First-principles data

| formula | space group | case | functional | remark | result |
|---|---|---|---|---|---|
| orthorhombic platinum monosilicide | - | - | DFT (r2SCAN) | - | softest optical mode frequency at q = 0 (negative if unstable) -28.62 cm⁻¹ |
| Sc2AuIn | P4/mmm | at 1 GPa | HISS | doubtful | mean Fermi velocity ⟨vF⟩ 6.909 10⁵ m/s |
| ZrTe2Se | P21/m | - | rVV10 | - | enthalpy of formation -0.78 eV per atom |
| Ta4NbVN6 | P-6, no. 174 | - | DFT (PBEsol) | - | average DOS within approximately ±0.4 eV of the Fermi level 0.201 states/eV per atom; G_Hill 184.7 GPa; modulus of elasticity (Hill average) 463.4 GPa; C11 533.5 GPa; C12 220.7 GPa; C13 163.1 GPa |
| ordered Mg0.5Zn0.5Y2ScN | I4/mmm, no. 139 | - | vdW-DF-C09 | - | enthalpy of formation -1.00 eV per atom |
| Zr2Au3Ag | P4mm, no. 99 | - | DFT (PBEsol) | - | average DOS within approximately ±0.2 eV of the Fermi level 0.535 states/eV per atom; G_Hill 33.60 GPa; modulus of elasticity (Hill average) 94.09 GPa; C11 168.0 GPa; C12 165.6 GPa; C13 120.7 GPa |
| Sr4TeSI2 | P2/m, no. 10 | - | hybrid DFT (HSE06) | - | calculated band-gap energy 0.00 eV |
| full-Heusler NbFe2Al | - | +2% biaxial strain in the (110) plane | OFR2 | - | volume per atom 12.9 Å³/atom |
| AuGaSe2 | P42/m, no. 84 | - | DFT (PBEsol) | - | calculated band-gap energy 1.90 eV |
| Li6AgAuO2 | P-6m2, no. 187 | - | DFT (PBEsol) | - | calculated band-gap energy 0.00 eV |
| LuGaO3 | R32, no. 155 | - | DFT (PBEsol) | - | electron band mass 0.31 m_e |
| TaTiW2 | P2/m | - | SG4 | - | enthalpy of formation -0.03 eV per atom |
| AlB2-type TaB2 | P6/mmm | - | DFT (PBEsol) | - | ρ × λ parallel to the c axis 5.563 10⁻¹⁶ Ω m² |
| WRu3 | Pmmn, no. 59 | - | DFT (PBEsol) | - | enthalpy of formation -0.05 eV per atom |
| Ca2Pb3O8 | C2/m, no. 12 | at 15 GPa | hybrid DFT (HSE06) | - | calculated direct band gap 3.095 eV |
| Ba2NiAgAs2 | P-6m2, no. 187 | - | PBEsol+DMFT | - | calculated band-gap energy 0.00 eV |